First-principles data

Crystal  Space group  Case  Functional  Remark  E_surf [J m⁻²]
Ba2IrO3  Immm  (001) surface, 13.3 Å film  DFT-HSE06  doubtful: it includes the strain energy of another functional's geometry  0.46
PdRh₂La₂  P4/mbm  (101) surface plane, film thickness 6.9 Å  r2SCAN+SOC  doubtful: it includes the strain energy of another functional's geometry  1.01